Calculated properties

Mg5Rh6Bi (C2/m, no. 12) by OFR2 → density of states within about 0.4 eV of the Fermi level 0.381 states/eV per atom
TiNb2Mo6(001) slab (P-1, no. 2), 15.1 Å slab by SevenNet-l3i5 (machine-learned potential) → surface energy 2.74 J/m²
AgInGa4Te8 (C2, no. 5) by TASK → calculated widest gap near the Fermi level 0.915 eV, calculated gap between filled and empty levels 0.915 eV
V2MoMn(110) slab (F-43m, no. 216), 4.2 Å slab by DFT-HSE06 (remark: doubtful: it includes the strain energy of another functional's geometry) → surface energy 3.06 J/m²
ordered Mg0.4Cd0.6S0.8Te0.2(11-20) slab (R3m, no. 160), 6.3 Å slab by optB88-vdW → ionization potential 5.62 eV
ZrCuGe (P4/nmm), (001) surface, 13.3 Å film by DFT-PBEsol → density of states within about 0.2 eV of the Fermi level 0.544 states/eV per atom
B2 CoAl (Pm-3m), Hf substituting for Al, 3.7% Hf by MS-PBEl → density of states within about 0.4 eV of the Fermi level 0.500 states/eV per atom
ordered Sn0.5Ge0.5SSe (P222, no. 16) by HSE06+D3(BJ) → calculated band gap 2.37 eV